vdW-DF gives NbSeTe [P3̄m1, trigonal] (remark: doubtful: it includes the strain energy of another functional's geometry) a formation energy of -0.5 eV per atom.

r²SCAN gives HfSnPt2S8 [C2/c] a formation energy of -0.8 eV per atom.

vdW-DF predicts that S₂Se₂SnW [P3̄m1, trigonal] (remark: doubtful: it includes the strain energy of another functional's geometry) has a formation energy of -0.3 eV per atom.

MS-PBEl predicts that TiSn2S3Se3 [R3] (remark: doubtful: it includes the strain energy of another functional's geometry) has a formation energy of -0.6 eV per atom.

GGA-PBEsol predicts that Pb₇S₅SeTe [R3m, rhombohedral] has a formation energy of -0.5 eV per atom.

r²SCAN gives AlFeMn₂Ta₂ [Cmcm, orthorhombic] (remark: doubtful: it includes the strain energy of another functional's geometry) a formation energy of -0.2 eV per atom.

GGA-PBEsol gives HfO₉Sc₂Sr₃ [P3̄m1, trigonal] a formation energy of -3.1 eV per atom.

r2SCAN+D3(BJ) predicts that ScSe3 [Cmcm] has a formation energy of -1.2 eV per atom.

GGA-PBEsol predicts that CrO₆Sr₂Ta [P4/mcc, tetragonal] (remark: not the ground state) has a formation energy of -2.9 eV per atom.

r²SCAN predicts that CuHf2Sb3 [P-4m2] has a formation energy of -0.4 eV per atom.

r²SCAN gives PbPd₅Sb [P4/mmm, tetragonal] a formation energy of -0.4 eV per atom.

r²SCAN predicts that GeSbTi₆ [Pm3̄, cubic] has a formation energy of -0.4 eV per atom.

r2SCAN+rVV10 predicts that Sn2Se3Te [P3m1] has a formation energy of -0.1 eV per atom.

SevenNet-0 (machine-learned potential) predicts that Al₂Ga₄PSb₅ [P3m1, trigonal] has a formation energy of -0.2 eV per atom.

vdW-DF2 predicts that CdHg₃Te₅Zn [R3m, rhombohedral] has a formation energy of -0.2 eV per atom.

GGA-PBEsol predicts that Fe₂La₉Sn₃ [P3̄m1, trigonal] has a formation energy of -0.4 eV per atom.